Computed values

According to DFT (LDA), tetragonal SnBa₄S₅ (I4/m) has an E_form of -1.88 eV per atom. According to DFT (r2SCAN), hexagonal Ti₂C (P-62m) has a density of states within about 0.4 eV of the Fermi energy of 0.627 states/eV per atom. At the r²SCAN+rVV10 level, Cr_Al in γ-AlTi (1 out of 16) shows a density of states within about 0.4 eV of the Fermi energy of 0.816 states/eV per atom. According to DFT (PBEsol), trigonal VBaAsO₆ (P312) (remark: without LO-TO splitting) has a highest Γ-point phonon frequency of 714 cm-1.